## SnSSe-on-HfSe2 bilayer, with the SnSSe layer ordered S-Sn-Se upward, going from AbC AbC to AbC BcA stacking by sliding, anion positions in capital letters, lowest plane first, strained to remove the lattice mismatch
DFT-LDA results
remark: not checked against measurements; rough, as the gap is nearly or fully closed
change in the electrostatic potential discontinuity, top-side minus bottom-side vacuum: -7.9 mV
switchable P_2D (half the absolute change in vertical dipole per area): 0.035 pC/m
sliding barrier out of AbC AbC stacking: 38.16 meV per unit cell
sliding barrier normalized by interface area, out of AbC AbC stacking: 3.244 meV/Å^2
Eb for sliding from AbC BcA stacking: 5.26 meV per unit cell
max. interlayer shear stress τ_max leaving AbC AbC stacking order: 616 MPa

## gas-phase addition of NH3 to W((CH3)3CN)2(N(CH3)2)2 giving W((CH3)3CNH)((CH3)3CN)(N(CH3)2)2(NH2)
ωB97X-D3(BJ) results
Hirshfeld charge q_W in reactant 1: 0.65 e
reacting H-N bond distance in reactant 2: 1.01 angstrom
MBO of the reacting H–N bond in reactant 2: 1.00

## Zn2SnO4 (P4122) with Si at 3.1×10²¹ cm⁻³ on 25% of Sn sites, periodic dopants in the neutral charge state, lattice vectors of the r2SCAN-relaxed undoped host, spin-orbit effects omitted
LAK on r²SCAN geometries results
remark: not checked against measurements
number of free carriers each dopant contributes to the host bands: 0.00

## a-Ga2O3, O atom (bonded to 3 Ga; to 4 Ga without the defect; 1.72 Å from the defect) at an O vacancy holding one H (charge +1; as H on metal; the missing O was bonded to 3 Ga; nearest metals Ga at 1.8 Å, Ga at 2.1 Å, Ga at 2.4 Å, Ga at 3.2 Å and Ga at 3.5 Å)
LAK on r²SCAN geometries results
remark: such values missed their lab check; a learned potential made the glass
C_Q(¹⁷O): 5.30 MHz

## grain boundary diffusion of Cl along the Σ7 (321)[-111] symmetric tilt boundary in fcc Ir
DFT (PBEsol) results
remark: the same calculation in r2SCAN missed its lab check
activation energy for migration of the Cl–vacancy pair on Ir sites along [-111]: 2.23 eV
activation energy for migration of the Cl–vacancy pair on Ir sites along [1-45]: 2.44 eV

## Al(C2H5)3 adsorbed on Al-terminated RuAl(100) precovered with 2.5 (EtCp) per nm², 1.61 nm² cell
r²SCAN+rVV10//rev-vdW-DF2 results
remark: the same calculation in rev-vdW-DF2 missed its lab check on clean surfaces; the clean surface's cell may differ in width; it binds differently on the clean surface
change in adsorption energy relative to the clean surface (positive = weaker binding): 1.01 eV

## Cu [#225], Si atom adsorption on the (111) surface, Si in a mid-terrace hcp site on unreconstructed vicinal (332), coordinated to 3 terrace Cu, close-packed B-type steps (triangular microfacet), terrace width 11.7 Å, one Si per 7.6 Å of step
r²SCAN+rVV10 on rescaled PBEsol geometries results
remark: not checked against measurements
ΔE vs. lowest-energy terrace site: 0.03 eV

## a shorted capacitor of polar (Pca21) Hf0.5Zr0.5O2 (001) between Ta-ended TaN(111) electrodes, 8 cation planes thick, ordered alloy, rock-salt TaN strained to fit the film, abrupt single-domain model, polarization counted from cubic fluorite, with 1/2 O removed and 1/2 N added for each outermost cation at its top interface, polarized toward the top interface, planes counted from the interface that the polarization points away from
r²SCAN+rVV10 results
remark: not checked against measurements; an electrode reconstructed
Bader charge averaged over the cations in cation plane 1: 2.26 e
Bader charge averaged over the cations in cation plane 2: 2.66 e
Bader charge averaged over the cations in cation plane 3: 2.67 e
Bader charge averaged over the cations in cation plane 4: 2.67 e
Bader charge averaged over the cations in cation plane 5: 2.67 e
Bader charge averaged over the cations in cation plane 6: 2.66 e

## Al(N(CH3)2)I adsorbed on Al/Cu-terminated θ-CuAl2(101)
optB88-vdW//rev-vdW-DF2 results
remark: the same calculation in rev-vdW-DF2 missed its lab check
formation energy E_f with respect to solid aluminum and gaseous CH4, NH3, HI and H2: -1.13 eV

## amorphous In-Ga-Zn-O (In:Ga:Zn = 2:1:3), Zn atom (bonded to 5 O; to 4 O without the defect; 2.38 Å from the defect) at interstitial H (charge +1; as a hydroxyl; nearest metals Zn at 2.4 Å, Ga at 2.4 Å, In at 2.4 Å, Zn at 2.6 Å and In at 2.7 Å)
r2SCAN meta-GGA results
remark: such values missed their lab check; a learned potential made the glass; includes a lasting rearrangement of the glass
⁶⁷Zn quadrupolar coupling constant C_Q: 25.2 MHz
quadrupole asymmetry parameter η: 0.15

## TMS-functionalized α-cristobalite SiO2(101) with 2.4 O-TMS and 2.4 OH per nm², surface Si atom (bonded to H, O and 2 C, and to B of the adsorbate; 1.5 Å below the adsorbate-free surface's top heavy atom) beside reacted BH3 (turned into CH6B (with CH3 from the slab, on Si)), adsorbate coverage of 0.61 per nm²
r²SCAN on r²SCAN+rVV10 geometries results
remark: one of several forms of this termination; other products may be lower
ground-state q_Bader(Si): 2.87 e
Bader charge on Si in the core-hole state, including the charge of the hole: 2.09 e

## the reaction Ni(dmap)* → Ni(CH3N(CH3)CH2C(CH3)O)* + H* on Al-terminated Ni2Al3(10-11), dmap: 1-dimethylamino-2-propoxide
rev-vdW-DF2 results
remark: this method puts whole depositions too far uphill
reaction energy relative to isolated adsorbed species, without coadsorbate interactions: 0.43 eV

## nitrogen substituting for oxygen in amorphous indium gallium oxide with In:Ga = 1:5, mean over 4 sites with 3 Ga around the defect's anion, Fermi level at the conduction band minimum, against ½N2 and ½O2
HSE06 hybrid DFT results
remark: a learned potential made the glass; not checked against measurements, and a related check on crystals missed
energy of formation for charge state -1: 3.68 eV

## SiH2I2(ads) → SiHI2(ads) + H(ads) on Ti5Si3(0001) with mixed Si/Ti termination
r²SCAN+rVV10//rev-vdW-DF2 results
remark: the same calculation in rev-vdW-DF2 missed its lab check; run without spin, with rev-vdW-DF2's change with spin added; the program warned about an electronic state; an adsorbate has partly split; the barrier may be too low, as DFT didn't follow the whole path; it probably has a faster way to split
activation barrier relative to the adsorbed reactant: 0.47 eV

## H-adsorbed Rh(100) (θ = 3.5 H/nm², initially adsorbate-free surface), reaction 1/2 H2(g) → H(surface), 1.15 nm^2 surface supercell
RPBE//r²SCAN+rVV10 results
remark: r2SCAN+rVV10 missed its lab check
ΔEr averaged over coverage from 0 to this value: -0.36 eV
average reaction energy from 0.9 per nm² to this coverage: -0.37 eV

## the aqueous conversion of [Ba(H3SiO4)(H2O)8]⁺ (capped square antiprismatic, singlet, ligand bound by 1 OH, protonated at O ×2 and coordinated O) to [Ba(H3SiO4)(H2O)6]⁺ (dodecahedral, singlet, ligand bound by 1 O and 1 OH, protonated at O ×2 and coordinated O), balanced by liquid water; ligand, in any protonation state: silicate
PBE0-D3(BJ)/SMD//B3LYP-D4 with no outer waters results
remark: not checked against measurements
ΔG° at 25 °C: 1.4 kJ mol⁻¹

## otherwise clean Si0.5Ge0.5(001)-(2×1) coherently strained to Si (−2.0% strain), reaction CH2* → CH* + H* (decomposition of an adsorbed fragment; the group's H moves to a surface Si atom that is two bonds from its site) bridging the two atoms of one dimer (Si and Si), periodic surface cell, 2.36 nm²
r²SCAN+rVV10 results
remark: one random arrangement of the alloy
lower bound on the imaginary mode frequency at the first-order saddle point: 905 1/cm

## vacuum-separated Hf0.5Zr0.5O2 (001) slab containing 4 cation planes and constructed from the tetragonal structure (space group P42/nmc), hkl in the 3.6 × 3.6 × 5.2 Å setting, alternating-plane Hf/Zr ordering, in-plane lattice free to relax, areas as cut from the crystal, unpassivated
r²SCAN+rVV10 results
remark: this method missed its lab check; the film left that phase as it relaxed, and what it became depends on the search
cation layer 1–2 spacing change vs. bulk (layer 1 at surface, avg. of both sides): -6.4 %
cation layer 2–3 spacing change vs. bulk (layer 1 at surface, avg. of both sides): 11.0 %

## gaseous Sn(allyl)Cl3⁺, doublet, cation of: (allyl)trichlorotin
ωB97X-D3(BJ) results
Hirshfeld partial charge on tin: 0.65 e
Hirshfeld charge of the allyl group: 0.54 e
partial charge per Cl atom (Hirshfeld): -0.05 e
integrated spin density on the Sn atom (Hirshfeld partitioning): 0.09
sum of Hirshfeld atomic spin populations over the allyl ligand: 0.82
per-atom Cl Hirshfeld spin population: 0.04

## antipolar orthorhombic Pbca HfO2 with cation fractions of 6.25% barium and 6.25% tungsten, relaxed lattice parameters and positions (zero stress), one Hf28Ba2W2O64 SQS, no configurational averaging
r²SCAN+rVV10 results
mean Bader charge on Ba atoms: 1.54 e
mean Bader charge on Hf atoms: 2.72 e
mean Bader charge on W atoms: 3.13 e
mean Bader charge on O atoms: -1.34 e

## 4H-SiC [P63mc], Ge on Si's site next to interstitial H, on the quasi-cubic site of Si, net spin 0 μB at charge +1 and 1 μB at charge 0, in a metastable form at charge +1
DD-r²SCAN + one-dimensional multiphonon theory with HSE06 coupling results
remark: one charge is never the lowest (negative U); one vibration describes it poorly; from an extrapolated curve; other routes probably dominate; such values missed their lab check badly, and real capture can be far faster
direct non-radiative multiphonon capture cross-section for electrons at 300 K, defect initially in charge state +1: 4.1e-15 cm²

## Mo-doped MgZnO2 (Pmc2₁), 12.5% Mo_Zn, 2.6×10²¹ cm⁻³, ordered alloy host, neutral periodic dopants, undoped r2SCAN lattice kept, Wyckoff site symmetry m, no SOC
r2SCAN meta-GGA results
remark: not checked against measurements; the host is distorted throughout the cell; another form is close in energy, and other methods may prefer it; the valence band edge is ill-defined
mean energy of the second-lowest majority-spin Mo d level in the conduction band above the valence band edge: 5.58 eV
onset of the second-lowest majority-spin Mo d-derived conduction-band level above the VBM: 4.36 eV
upper band edge of the 2nd-lowest Mo d level (majority spin) in the CB above the VB edge: 7.60 eV
occupation of the second-lowest Mo-d state within the conduction band (majority-spin channel): 0.0 %
Mo character of the second-lowest majority-spin Mo d resonance in the conduction band: 39 %

## SiH2I2(ads) → SiH2I(ads) + I(ads) on C54 TiSi2(111) (Si termination, CH3CH(CH3)O precoverage 4.4 nm⁻²), cell cross-section 1.36 nm^2
rev-vdW-DF2 results
remark: not checked against measurements; the surface itself rearranges; the layer rearranges into a lower form than its reference; an adsorbed state may be short-lived; the layer rearranges into a higher form than its reference, and a lower one may exist; the layer has a lower arrangement that the search missed; the search may have missed a lower arrangement of the layer
reaction energy relative to isolated adsorbed species, without coadsorbate interactions: 0.14 eV

## slab of Pca2_1 Hf0.5Zr0.5O2(111) in contact on both sides with the (111) surface of short-circuited platinum electrodes, 6 cation planes thick, ordered alloy, fcc Pt strained to fit the film, abrupt single-domain model, polarization counted from cubic fluorite, with 1 O added for each outermost cation at its top interface
PBEsol on r²SCAN+rVV10 geometries results
remark: not checked against measurements; an electrode reconstructed; such voltages were far off in lab checks, mostly with the wrong sign
built-in potential at zero displacement field (top minus bottom electron barrier): 0.60 V

## β-Si3N4(0001) with 6.0 NH2/nm² and 6.0 NH/nm², band of the scissor of NH2 bonded to Si (2 modes per cell) at the reacting site after the step N-H* + SiPh(OMe)3 → N-SiPh(OMe)2* + MeOH, supercell cross-section 1.5 nm²
DFT (PBEsol) results
remark: not checked against measurements; the product may have lower forms
infrared intensity I⊥ (per cell, field perpendicular to the surface plane): 25 km/mol

## clean W(110), Mo atom (in C12H30MoN4; bonded to 4 N, and to W of the surface) of reacted Mo(NtBu)2(NMe2)2 (split into C10H24MoN3 (on W) and C2H6N (on W)), adsorbate coverage of 0.67 per nm²
PBEsol ΔSCF on r²SCAN+rVV10 geometries results
remark: not checked against measurements; other products may be lower; less sure for a transition metal in a compound
core-level Mo 3d5/2 binding-energy shift (relative to Mo bonded to 4 N in gaseous Mo(NtBu)2(NMe2)2, after adding the adsorbate-free surface's work function): -1.58 eV

## Si–Si bond rupture in aqueous medium with NH2O⁻ as the etching species (silicon represented by the cluster SiH(OH)2–SiH3), with 3 extra explicit water molecules and 1 M etchant, via an associative route
ωB97M-V/SMD//B3LYP-D4 results
remark: this method missed its lab check
ΔEel(separated reactants → reactant complex): -88.0 kJ mol⁻¹
ΔE_elec of TS1 (Si-O formation) vs. separated reactants: -60.0 kJ mol⁻¹
electronic energy of intermediate 1 (adduct) referenced to the infinitely separated reactants: -79.8 kJ mol⁻¹
ΔEel(TS2, Si–Si cleavage) vs. separated reactants: -56.1 kJ mol⁻¹
electronic energy of the post-cleavage intermediate Int2 (new ligand on the central atom) relative to the separated-reactant asymptote: -81.7 kJ mol⁻¹
ΔE(TS3, H transfer) relative to isolated reactants: -73.4 kJ mol⁻¹

## monoclinic (P21/c) HfO2 with La on 6.25% of the cation sites and H on 3.12% of the anion sites, stress-free, one quasi-random Hf30La2O62H2 cell
r²SCAN+rVV10 results
mean static relative permittivity at constant strain: 18.0
smallest principal component of the clamped static dielectric tensor: 15.0
middle eigenvalue of the static dielectric tensor at fixed strain: 18.8
maximum principal static dielectric constant, strain-clamped: 20.2

## the gas-phase ligand exchange InF3 + SiCl(CH3)3 → InClF2 + SiF(CH3)3
transition-state theory with Eckart tunneling on PW6B95-D3(BJ)//ωB97X-D3(BJ) results
remark: not checked against measurements; overstated, as the saddle lies below the reactants
log₁₀ of the rate coefficient in cm³ molecule⁻¹ s⁻¹ at 100 °C in the high-pressure limit: -9.7
log₁₀ of the rate coefficient in cm³ molecule⁻¹ s⁻¹ at 200 °C in the high-pressure limit: -10.3
log₁₀ of the rate coefficient in cm³ molecule⁻¹ s⁻¹ at 300 °C in the high-pressure limit: -11.0
log₁₀ of the rate coefficient in cm³ molecule⁻¹ s⁻¹ at 400 °C in the high-pressure limit: -11.5

## amorphous In-Ga-Zn oxide (In:Ga:Zn = 1:1:4), In atom (bonded to 5 O at 2.04 to 2.30 Å), defect-free, quenched sample 5
HSE06 on r²SCAN geometries results
remark: such values missed their lab check, which had only other elements; a learned potential made the glass
¹¹⁵In nuclear quadrupole coupling constant (C_Q): -85 MHz

## amorphous In-Ga-Zn oxide (In:Ga:Zn = 1:3:2), O atom (bonded to 1 In, 1 Ga and 2 Zn at 1.89 to 2.26 Å), defect-free, quenched sample 8
r2SCAN meta-GGA results
remark: such values missed their lab check; a learned potential made the glass
C_Q(¹⁷O): 3.31 MHz
quadrupole asymmetry parameter η: 0.75

## silicon nitride wet-etch step in which water, aided by H3PO4, cleaves the Si–N bond of SiF2-NH in the ring cluster model SiF2NH(SiH2NH)3 in aqueous solution, with 3 extra explicit water molecules and 1 M etchant, via an associative route
PBE0-D3(BJ)/SMD//B3LYP-D4 results
remark: this method missed its lab check
Gibbs free energy of intermediate 7 (adduct) relative to the separated reactants at 25 °C: 6.5 kJ mol⁻¹
Gibbs energy of the eighth transition state relative to the separated reactants (H transfer, 25 °C): 7.9 kJ/mol
Gibbs energy of the eighth intermediate relative to the separated reactants (adduct, 25 °C): -0.6 kJ/mol
Gibbs energy of the ninth transition state relative to the separated reactants (Si-N breaks, 25 °C): 18.7 kJ/mol
free energy of the product complex with respect to the isolated reactants at 25 °C: -37.5 kJ mol⁻¹